Computed values

## tetragonal Zn2NiO4 (zinc nickel oxide) in P4_122, gap: HSE06, wavelength: 589, thickness: 500
r2SCAN with independent particles and HSE06's gap results
difference in optical absorption threshold between polarizations: 0.05 eV
optical absorption coefficient α at 589 nm: 0.00 per μm
maximum theoretical power conversion efficiency (PCE) of a solar absorber layer 500 nm thick: 14.8 %
high-frequency dielectric constant ε∞ in the independent-particle approximation: 7.23

## rhombohedral Al6BaMg6O20Ti2 in R-3, gap: HSE06, wavelength: 589, thickness: 500
r2SCAN+U with independent particles and HSE06's gap results
difference in optical absorption threshold between polarizations: 0.08 eV
optical absorption coefficient α at 589 nm: 0.00 per μm
maximum theoretical power conversion efficiency (PCE) of a solar absorber layer 500 nm thick: 0.0 %
high-frequency dielectric constant ε∞ in the independent-particle approximation: 3.30
Abbe number: 46.7

## Ag31Cu(SO4)8Te8 in R3, gap: HSE06, wavelength: 589, thickness: 500
r2SCAN with independent particles and HSE06's gap results
difference in optical absorption threshold between polarizations: 0.12 eV
optical absorption coefficient α at 589 nm: 0.35 per μm
maximum theoretical power conversion efficiency (PCE) of a solar absorber layer 500 nm thick: 13.5 %
high-frequency dielectric constant ε∞ in the independent-particle approximation: 5.77

## Ca14Ac7P6NI28 in P3, gap: HSE06, wavelength: 589, thickness: 500
r2SCAN with independent particles and HSE06's gap results
difference in optical absorption threshold between polarizations: 0.01 eV
optical absorption coefficient α at 589 nm: 0.00 per μm
maximum theoretical power conversion efficiency (PCE) of a solar absorber layer 500 nm thick: 5.0 %
high-frequency dielectric constant ε∞ in the independent-particle approximation: 4.40
Abbe number: 9.6

## W24N47Cl in P1, gap: own, wavelength: 1000, thickness: 500
r2SCAN with independent particles and r2SCANh's gap results
difference in optical absorption threshold between polarizations: 0.33 eV
optical absorption coefficient α at 1000 nm: 0.78 per μm
maximum theoretical power conversion efficiency (PCE) of a solar absorber layer 500 nm thick: 23.5 %
high-frequency dielectric constant ε∞ in the independent-particle approximation: 8.48

## orthorhombic Dy3InSe6 (dysprosium indium selenide) in Pnnm, gap: HSE06, wavelength: 589, thickness: 500
r2SCAN with independent particles and HSE06's gap results
difference in optical absorption threshold between polarizations: 0.24 eV
optical absorption coefficient α at 589 nm: 2.77 per μm
maximum theoretical power conversion efficiency (PCE) of a solar absorber layer 500 nm thick: 20.2 %
high-frequency dielectric constant ε∞ in the independent-particle approximation: 8.54

## orthorhombic H2SiCO in Cmc2_1, gap: G0W0, wavelength: 193, thickness: 500
r2SCAN+rVV10 with independent particles and G0W0's gap results
difference in optical absorption threshold between polarizations: 1.74 eV
optical absorption coefficient α at 193 nm: 0.00 per μm
maximum theoretical power conversion efficiency (PCE) of a solar absorber layer 500 nm thick: 0.0 %
high-frequency dielectric constant ε∞ in the independent-particle approximation: 2.68
Abbe number: 72.5

## triclinic ordered YW0.125Mo0.875O3 in P1, gap: HSE06, wavelength: 589, thickness: 500
r2SCAN+U with independent particles and HSE06's gap results
difference in optical absorption threshold between polarizations: 0.18 eV
optical absorption coefficient α at 589 nm: 0.00 per μm
maximum theoretical power conversion efficiency (PCE) of a solar absorber layer 500 nm thick: 11.1 %
high-frequency dielectric constant ε∞ in the independent-particle approximation: 5.27

## orthorhombic AgO3Sb in Pmma, gap: HSE06, wavelength: 589, thickness: 500
r2SCAN with independent particles and HSE06's gap results
difference in optical absorption threshold between polarizations: 0.36 eV
optical absorption coefficient α at 589 nm: 1.30 per μm
maximum theoretical power conversion efficiency (PCE) of a solar absorber layer 500 nm thick: 16.4 %
high-frequency dielectric constant ε∞ in the independent-particle approximation: 4.26

## Cs2KYH6 in Fm-3m, gap: HSE06, wavelength: 589, thickness: 500
r2SCAN with independent particles and HSE06's gap results
difference in optical absorption threshold between polarizations: 0.00 eV
optical absorption coefficient α at 589 nm: 0.00 per μm
maximum theoretical power conversion efficiency (PCE) of a solar absorber layer 500 nm thick: 0.1 %
high-frequency dielectric constant ε∞ in the independent-particle approximation: 2.87
Abbe number: 18.3

## wadsleyite (Mg2O4Si), gap: HSE06, wavelength: 589, thickness: 500
r2SCAN with independent particles and HSE06's gap results
difference in optical absorption threshold between polarizations: 0.45 eV
optical absorption coefficient α at 589 nm: 0.00 per μm
maximum theoretical power conversion efficiency (PCE) of a solar absorber layer 500 nm thick: 0.0 %
high-frequency dielectric constant ε∞ in the independent-particle approximation: 2.75
Abbe number: 79.4

## triclinic Cu12Ga5Al7S24 (copper gallium aluminum sulfide) in P1, gap: HSE06, wavelength: 589, thickness: 500
r2SCAN with independent particles and HSE06's gap results
difference in optical absorption threshold between polarizations: 0.09 eV
optical absorption coefficient α at 589 nm: 0.00 per μm
maximum theoretical power conversion efficiency (PCE) of a solar absorber layer 500 nm thick: 5.9 %
high-frequency dielectric constant ε∞ in the independent-particle approximation: 5.96
Abbe number: 12.8